Simulation summary

Calculations on Na$_3$CeZr$_2$Te$_6$ [C2/m] with r2SCAN+rVV10 yield a local magnetic moment on Ce of 1.11 μ_B and a local magnetic moment on Zr of 0.52 μ_B.
Calculations on Tl2Y2PaS6 [C2/m] with r2SCAN+rVV10 yield a local magnetic moment on Pa of 0.90 μ_B.
With DFT-r2SCAN, we obtain for V$_2$Fe$_3$Pt$_3$ [Pmmm] a local magnetic moment on V of -2.01 μ_B.
Calculations on Mn$_3$Co$_2$RuAs$_3$ [Amm2] with DFT-r2SCAN yield a local magnetic moment on Co of 0.74 μ_B and a local magnetic moment on Ru of 0.11 μ_B.
Calculations on Cu$_3$Al$_4$PaO$_{12}$ [Im$\bar{3}$] with DFT-r2SCAN yield a local magnetic moment on Cu of 0.47 μ_B and a local magnetic moment on O of 0.05 μ_B.
Calculations on C26H36MnN2O14 [P-1] with r2SCAN+rVV10 yield a local magnetic moment on Mn of 4.23 μ_B.
Calculations on CrPt$_4$Cu$_3$ [I4/mmm] with DFT-r2SCAN yield a local magnetic moment on Cr of 2.93 μ_B.
Calculations on Sr$_5$Ga$_2$Ge [I4/mcm] with DFT-r2SCAN yield a local magnetic moment on Ga of 0.04 μ_B.
With r2SCAN+U, we obtain for AgMn7O12 [Im-3] a local magnetic moment on O of -0.05 μ_B.
With DFT-r2SCAN, we obtain for Mn$_2$CuAu$_6$ [P4$_2$/mnm] a local magnetic moment on Mn of 4.21 μ_B.
With r2SCAN+rVV10, we obtain for USnS$_3$ [Pnma] a local magnetic moment on U of 1.90 μ_B.
With DFT-r2SCAN, we obtain for MgPd$_{14}$Pt [P4/mmm] a local magnetic moment on Pt of 0.41 μ_B.